Calculated properties

With the study of adsorption in HSE06+D4 (starting from r2SCAN+rVV10's structures), we obtain for the (100) surface of MgBe$_{2}$Se$_{3}$ [Cmc2$_{1}$] a HSE06+D4 adsorption energy of oxygen of 1.02 eV, a HSE06+D4 adsorption energy of sulfur of 0.59 eV and a difference in adsorption energies ΔE$_{ads}$(O) − ΔE$_{ads}$(S) from D4-corrected HSE06 of 0.428 eV.

With the study of adsorption in HSE06+D4 (starting from r2SCAN's structures), we obtain for the (001) surface of Ti$_{8}$C$_{4}$N$_{3}$ [C2/m] a HSE06+D4 adsorption energy of oxygen of -3.02 eV.

Calculations on the (001) surface of Cu$_{3}$SbTe$_{4}$ [I$\bar{4}$2m] with the study of adsorption in HSE06+D4 (starting from r2SCAN+rVV10's structures) yield a HSE06+D4 adsorption energy of oxygen of 1.87 eV, a HSE06+D4 adsorption energy of sulfur of 0.66 eV and a difference in adsorption energies ΔE$_{ads}$(O) − ΔE$_{ads}$(S) from D4-corrected HSE06 of 1.21 eV.

Calculations on the (001) surface of TlAgS [Pnma] with the study of adsorption in HSE06+D4 (starting from r2SCAN's structures) yield a HSE06+D4 adsorption energy of oxygen of 2.05 eV, a HSE06+D4 adsorption energy of sulfur of 0.57 eV and a difference in adsorption energies ΔE$_{ads}$(O) − ΔE$_{ads}$(S) from D4-corrected HSE06 of 1.484 eV.